According to r2SCAN+rVV10, trigonal Sc2C(0001)/fcc Al(100), fit 4 has a work of separation of 3.02 J/m², a shortest distance across of 2.91 Å and a contact potential of 0.0725 eV.
At the r2SCAN+rVV10 level, orthorhombic NiSi(001)/orthorhombic InPO4(011) (remark: this method failed a lab check: work of separation) shows a work of separation of 1.93 J/m².
According to r2SCAN+rVV10, tetragonal BaTiO3(110)/cubic CdTe(110) has a work of separation of 0.403 J/m² and a shortest distance across of 2.20 Å.
According to r2SCAN+rVV10, cubic TiN(100)/orthorhombic BaZnF4(110), fit 2 (remark: this method failed a lab check: work of separation) has a work of separation of 0.893 J/m².
At the r2SCAN+rVV10 level, hexagonal Hf(10-11)/cubic ZnSe(110) (remark: this method failed a lab check: work of separation) shows a work of separation of 2.14 J/m².
According to r2SCAN+rVV10, F-43m GaP(110) on Pnma SrTa2O6(100) has a work of separation of 1.06 J/m², a shortest distance across of 2.02 Å and an interface dipole of 2.14 eV.
According to r2SCAN+rVV10, cubic YB12(110)/orthorhombic Ag2BaSnS4(100) (remark: this method failed a lab check: work of separation) has a work of separation of 1.41 J/m².
At the r2SCAN+rVV10 level, fcc Pt(110)/rhombohedral Pt3Te4(0001) shows a work of separation of 2.17 J/m², a shortest distance across of 2.47 Å and a contact potential of 0.629 eV.
At the r2SCAN+rVV10 level, Pnnm CaCl2(010) on I-42d CuGaSe2(101) shows a work of separation of 0.455 J/m², a shortest distance across of 2.29 Å and an interface dipole of 0.478 eV.
At the r2SCAN+rVV10 level, cubic BaO(100)/orthorhombic BaMgF4(010) shows a work of separation of 0.470 J/m², a shortest distance across of 2.56 Å and an interface dipole of -0.844 eV.
At the r2SCAN+rVV10 level, P63mc GaN(11-20) on Fd-3m MgAl2O4(111) shows a work of separation of 2.09 J/m², a shortest distance across of 1.79 Å and an interface dipole of 2.16 eV.
At the r2SCAN+rVV10 level, Fd-3m ZnGa2O4(110) on Pnma SrHfO3(001), fit 2 shows a work of separation of 2.67 J/m², a shortest distance across of 1.90 Å and an interface dipole of 1.48 eV.
At the r2SCAN+rVV10 level, tetragonal CoSn2(110)/fcc Al(100) shows a work of separation of 1.85 J/m², a shortest distance across of 2.37 Å and a contact potential of 0.169 eV.
According to r2SCAN+rVV10, Fm-3m Ca(111) on P63/mmc CaIn2P2(0001), fit 3 (remark: this method failed a lab check: work of separation) has a work of separation of 2.17 J/m².
According to r2SCAN+rVV10, rhombohedral RbNdSe2(10-11)/cubic GaAs(110) has a work of separation of 0.241 J/m², a shortest distance across of 2.56 Å and an interface dipole of -1.26 eV.
At the r2SCAN+rVV10 level, cubic CdS(110)/cubic CdSe(110), fit 2 shows a work of separation of 0.404 J/m², a shortest distance across of 2.56 Å and an interface dipole of -0.0468 eV.